Computed values

r²SCAN + dilute-defect thermodynamics predicts that CaSi (space group Cmcm) (Si-rich by 0.2 at.%) (remark: this method missed its lab check on diffusion in compounds; uses lower magnetic states in which it wasn't relaxed) has an effective Arrhenius activation energy at 300 °C for vacancy-mechanism diffusion along [010] via V_Ca, vacancy formation included of 1.52 eV.